Ta7Co (space group Pm-3), +0.75% biaxial strain in the (001) plane
functional: r2SCAN
density of electronic states g(E) within roughly 0.2 eV on either side of the Fermi level: 0.919 states/eV per atom
energy difference ΔE with respect to the unstrained lattice: 2.036 meV per atom
average of the two in-plane principal stresses (tension taken as positive): 2.591 GPa

Hf6GaAl (space group P-6m2)
functional: v2-sregTM
density of electronic states g(E) within roughly 0.2 eV on either side of the Fermi level: 0.767 states/eV per atom